Computed values

Within r2SCAN on HSE06 geometries, the nitrogen-vacancy pair (N_O–V_Y) in bixbyite Y2O3 (charge +1, spin 1/2, on the Y site with 6 O at a mean 2.28 Å, about C1 symmetry, nucleus: Y with 6 O at 2.21 to 2.43 Å and 1 N at 2.87 Å, 2.87 Å from the atom with the most spin) (remark: the isotropic part lacks core polarization) is found to have a ⁸⁹Y isotropic hyperfine coupling constant of 4.04 MHz and an A_dip(⁸⁹Y) (A∥ = A_iso + 2A_dip) of -0.43 MHz.

Within DD-PBE0 on HSE06 geometries, Mg on Al's site next to Y on Al's site in α-Al2O3 (R-3c) (charge +2, spin 3/2, about C1 symmetry, nucleus: Y with 8 O at 2.07 to 3.00 Å, part of the defect, 3.05 Å from the atom with the most spin) (remark: the isotropic part lacks core polarization) is found to have a ⁸⁹Y isotropic hyperfine coupling constant of -6.88 MHz and an A_dip(⁸⁹Y) (A∥ = A_iso + 2A_dip) of -1.20 MHz.

Within PBEsol on HSE06 geometries, the yttrium-hydrogen pair (Y_Zr–H_i) in HfZrO4 (Pc) (polar orthorhombic phase, Hf and Zr in alternate (001) planes, charge -1, spin 1/2, about C1 symmetry, nucleus: Y with 7 O at 2.15 to 2.36 Å and 1 H at 2.69 Å, part of the defect, 5.09 Å from the atom with the most spin) (remark: hardly checked against measurements for such a metal; this charge is never the stable one; the isotropic part lacks core polarization) is found to have a ⁸⁹Y isotropic hyperfine coupling constant of 0.79 MHz and an A_dip(⁸⁹Y) (A∥ = A_iso + 2A_dip) of -0.11 MHz.